compound & symmetry & method & result \\
\hline
CrAlPdO6 & P4_2nm, tetragonal & r²SCAN & mean Bader basin volume (Pd) 10.5 Å³; mean Bader basin volume (Al) 3.1 Å³; mean Bader basin volume (Cr) 6.4 Å³; mean Bader basin volume (O) 11.0 Å³ \\
Ag3LiBr4 & I-42m, tetragonal & r2SCAN+rVV10 & mean Bader basin volume (Li) 3.8 Å³; mean Bader basin volume (Ag) 24.8 Å³; mean Bader basin volume (Br) 36.8 Å³ \\